Computed values

r2SCAN meta-GGA predicts that TiZrBa2O6 (Fm-3m) (remark: doubtful: the cell and its end members may not have kept one structure) has an energy of mixing ΔE_mix (reference states: BaTiO3 and BaZrO3, both in space group R3m) of 0.523 meV atom⁻¹.